DFT results

DFT (PBEsol) predicts that Ni5Ti [Cmmm] has a lowest optical phonon frequency at Γ (imaginary shown as negative) of 186.5 1/cm. HSE06 hybrid DFT gives PbOs2Ti [Fm-3m] a lowest optical phonon frequency at Γ (imaginary shown as negative) of 168.7 1/cm. DFT (PBEsol) gives HfMgSiO5 [Cc] (pressurized to 4 GPa) a lowest optical phonon frequency at Γ (imaginary shown as negative) of 68.81 1/cm, an average high-frequency dielectric constant of 3.451 and a long-wavelength index of refraction (isotropic average) of 1.858. DFT (PBEsol) predicts that MoNbN [P4/nmm] ((001) in-plane biaxial strain of -1%) has a lowest optical phonon frequency at Γ (imaginary shown as negative) of 144.9 1/cm. HSE06 hybrid DFT predicts that Y2Ni2Ga [Immm] has a lowest optical phonon frequency at Γ (imaginary shown as negative) of 124.7 1/cm. HSE06 hybrid DFT gives HgCd2S2Te [P3m1] a lowest optical phonon frequency at Γ (imaginary shown as negative) of 22.89 1/cm. SevenNet-l3i5 (machine-learned potential) predicts that ordered Sn0.8Ge0.2S [I4] has a lowest optical phonon frequency at Γ (imaginary shown as negative) of -71.41 1/cm. r2SCAN meta-GGA predicts that L12 Pt3Mn ((111) in-plane biaxial strain of -1%) has a lowest optical phonon frequency at Γ (imaginary shown as negative) of 120.0 1/cm. HSE06 hybrid DFT predicts that L12 TiAl3 [Pm-3m] has a lowest optical phonon frequency at Γ (imaginary shown as negative) of 268.6 1/cm. DFT (PBEsol) predicts that Sr2Au2NiO2Se2 [I4/mmm] (on the lattice of Sr2Ag2NiO2Se2) has a lowest optical phonon frequency at Γ (imaginary shown as negative) of -54.95 1/cm. r2SCAN meta-GGA gives LuAsO4 [I41/a] a lowest optical phonon frequency at Γ (imaginary shown as negative) of 120.4 1/cm, an average high-frequency dielectric constant of 3.786, a long-wavelength index of refraction (isotropic average) of 1.946 and a birefringence n∥ − n⊥ relative to the optic axis of -0.046. HSE06+D3(BJ) gives BiLaO2I2 [P4mm] a lowest optical phonon frequency at Γ (imaginary shown as negative) of 39.37 1/cm. DFT (PBEsol) gives Zn4BeSe3Te2 [Imm2] (uniaxially strained by -1.5% along [010]) a lowest optical phonon frequency at Γ (imaginary shown as negative) of 44.26 1/cm. DFT (PBEsol) predicts that In7PAs6 [R3m] (uniaxially strained by +2% along [11-20]) has a lowest optical phonon frequency at Γ (imaginary shown as negative) of 24.39 1/cm. HSE06+D3(BJ) gives Cu2SiCl6 [R3] a lowest optical phonon frequency at Γ (imaginary shown as negative) of 58.54 1/cm. HSE06 hybrid DFT predicts that Ti4NO [P2/m] (lattice fixed to that of Ti4CO) has a lowest optical phonon frequency at Γ (imaginary shown as negative) of 168.4 1/cm.